{"compound": "rutile-structured TiO2 with 2 aluminum substituted for titanium and 1 missing oxygen atom per 8 formula units", "system": "most stable configuration found, (110)-oriented film, -1% in-plane biaxial strain, Cm symmetry, axes of the ideal rutile cell, a ≤ b", "method": "PBEsol on r2SCAN+rVV10 geometries", "remark": "not checked against measurements", "average a-axis dynamical effective charge of aluminum [e]": 3.43, "mean Born effective charge Z*bb of Al [e]": 3.43, "mean Z*cc(Al) [e]": 3.49, "average a-axis dynamical effective charge of titanium [e]": 5.13, "mean Born effective charge Z*bb of Ti [e]": 5.13, "mean Z*cc(Ti) [e]": 6.33}
{"compound": "rutile TiO2 with 2 Al for Ti and 1 O vacancy in 16 formula units", "system": "lowest arrangement found, (001) film at -1% biaxial strain, space group Fmm2, the ideal rutile cell's axes a ≤ b", "method": "PBEsol on r2SCAN+rVV10 geometries", "remark": "not checked against measurements; the rutile cell can't hold a distortion that may lower it", "average a-axis dynamical effective charge of aluminum [e]": 3.92, "mean Born effective charge Z*bb of Al [e]": 3.92, "mean Z*cc(Al) [e]": 3.45, "average a-axis dynamical effective charge of titanium [e]": 5.58, "mean Born effective charge Z*bb of Ti [e]": 5.58, "mean Z*cc(Ti) [e]": 7.10}
{"compound": "rutile-structured TiO2 with 2 aluminum substituted for titanium and 1 missing oxygen atom per 8 formula units", "system": "lowest arrangement found, (110) film strained 50% of the way to the lattice of SnO2, space group P1, the ideal rutile cell's axes a ≤ b", "method": "PBEsol on r2SCAN+rVV10 geometries", "remark": "not checked against measurements", "average a-axis dynamical effective charge of aluminum [e]": 3.46, "mean Born effective charge Z*bb of Al [e]": 3.48, "mean Z*cc(Al) [e]": 3.59, "average a-axis dynamical effective charge of titanium [e]": 5.26, "mean Born effective charge Z*bb of Ti [e]": 5.31, "mean Z*cc(Ti) [e]": 5.79}